Computed values

* SnIn₂CdAs₄ (I4̄2m), holes: HSE06 + SOC highest power factor over relaxation time (300 K) 7.3 ×10¹⁰ W/(m K² s), highest power factor over relaxation time (600 K) 27 ×10¹⁰ W/(m K² s), highest power factor over relaxation time (900 K) 52 ×10¹⁰ W/(m K² s)
* PrBr₃ (P6₃/m), holes: r2SCAN + SOC highest power factor over relaxation time (300 K) 9.2 ×10¹⁰ W/(m K² s), highest power factor over relaxation time (600 K) 19 ×10¹⁰ W/(m K² s), highest power factor over relaxation time (900 K) 24 ×10¹⁰ W/(m K² s)
* BaCaMgBi2 (Cmc21), electrons: r2SCAN + SOC (remark: The undoped crystal's own electrons and holes change the coefficient by 10 μV/K or more up to 10¹⁸ per cm³ at 300 K, up to 10¹⁹ at 600 K and up to 10²⁰ at 900 K, and the second set's often at heavier doping and lower temperature too. Those values hang on the gap, and on giving electrons and holes the same relaxation time. r2SCAN usually makes a gap too narrow. HSE06 gives these bands a gap of 0.11 eV) highest power factor over relaxation time (300 K) 3.5 ×10¹⁰ W/(m K² s), highest power factor over relaxation time (600 K) 10 ×10¹⁰ W/(m K² s), highest power factor over relaxation time (900 K) 21 ×10¹⁰ W/(m K² s)
* defect chalcopyrite Ga₂ZnTe₄, holes: HSE06 + SOC highest power factor over relaxation time (300 K) 6.0 ×10¹⁰ W/(m K² s), highest power factor over relaxation time (600 K) 18 ×10¹⁰ W/(m K² s), highest power factor over relaxation time (900 K) 34 ×10¹⁰ W/(m K² s)
* ZnMgSi₂As₄ (I4̄), holes: r2SCAN + SOC highest power factor over relaxation time (with a coefficient of at least 100 microvolt per K, 300 K) 9.2 ×10¹⁰ W/(m K² s), highest power factor over relaxation time (with a coefficient of at least 100 microvolt per K, 600 K) 36 ×10¹⁰ W/(m K² s)
* Ga₄Sb₃As (P4̄3m), free carriers (electrons): HSE06 + SOC highest power factor over relaxation time (300 K) 1.5 ×10¹⁰ W/(m K² s), highest power factor over relaxation time (600 K) 5.3 ×10¹⁰ W/(m K² s), highest power factor over relaxation time (900 K) 13 ×10¹⁰ W/(m K² s)
* HgAg₂GeTe₂S₂ (Fmm2), free carriers (electrons): HSE06 + SOC highest power factor over relaxation time (with a coefficient of at least 100 microvolt per K, 300 K) 1.2 ×10¹⁰ W/(m K² s), highest power factor over relaxation time (with a coefficient of at least 100 microvolt per K, 600 K) 6.4 ×10¹⁰ W/(m K² s), highest power factor over relaxation time (with a coefficient of at least 100 microvolt per K, 900 K) 19 ×10¹⁰ W/(m K² s)
* rhombohedral BiAlO3 (R3c), holes: r2SCAN + SOC highest power factor over relaxation time (300 K) 30 ×10¹⁰ W/(m K² s), highest power factor over relaxation time (600 K) 46 ×10¹⁰ W/(m K² s), highest power factor over relaxation time (900 K) 51 ×10¹⁰ W/(m K² s)
* Ca₄SbPO (I4mm), holes: HSE06 + SOC highest power factor over relaxation time (with a coefficient of at least 100 microvolt per K, 300 K) 4.3 ×10¹⁰ W/(m K² s), highest power factor over relaxation time (with a coefficient of at least 100 microvolt per K, 600 K) 21 ×10¹⁰ W/(m K² s)
* PtLi₂H₆ (Fm3̄m), holes: HSE06 + SOC highest power factor over relaxation time (300 K) 62 ×10¹⁰ W/(m K² s), highest power factor over relaxation time (600 K) 110 ×10¹⁰ W/(m K² s), highest power factor over relaxation time (900 K) 130 ×10¹⁰ W/(m K² s)
* V₃CsO₈ (P2₁/m), free carriers (electrons): r2SCAN + SOC highest power factor over relaxation time (300 K) 6.5 ×10¹⁰ W/(m K² s), highest power factor over relaxation time (600 K) 11 ×10¹⁰ W/(m K² s), highest power factor over relaxation time (900 K) 12 ×10¹⁰ W/(m K² s)
* AgK₂P (Cmcm), free carriers (electrons): r2SCAN + SOC highest power factor over relaxation time (with a coefficient of at least 100 microvolt per K, 300 K) 3.7 ×10¹⁰ W/(m K² s), highest power factor over relaxation time (with a coefficient of at least 100 microvolt per K, 600 K) 11 ×10¹⁰ W/(m K² s), highest power factor over relaxation time (with a coefficient of at least 100 microvolt per K, 900 K) 25 ×10¹⁰ W/(m K² s)
* Ba2Ca2BiSbO (I4mm), holes: HSE06 + SOC highest power factor over relaxation time (300 K) 4.5 ×10¹⁰ W/(m K² s), highest power factor over relaxation time (600 K) 9.5 ×10¹⁰ W/(m K² s), highest power factor over relaxation time (900 K) 14 ×10¹⁰ W/(m K² s)
* NH₄NaPO₃F·H₂O (Pc), holes: HSE06 + SOC (remark: The holes are so heavy that they may hop rather than move in bands, which the calculation assumes) highest power factor over relaxation time (300 K) 3.5 ×10¹⁰ W/(m K² s), highest power factor over relaxation time (600 K) 2.4 ×10¹⁰ W/(m K² s), highest power factor over relaxation time (900 K) 1.7 ×10¹⁰ W/(m K² s)
* InBi₃Ag₄S₈ (R3̄m), free carriers (electrons): HSE06 + SOC highest power factor over relaxation time (300 K) 1.8 ×10¹⁰ W/(m K² s), highest power factor over relaxation time (600 K) 4.6 ×10¹⁰ W/(m K² s), highest power factor over relaxation time (900 K) 7.8 ×10¹⁰ W/(m K² s)
* AlAgTeSe (Cc), holes: HSE06 + SOC highest power factor over relaxation time (with a coefficient of at least 100 microvolt per K, 300 K) 6.9 ×10¹⁰ W/(m K² s)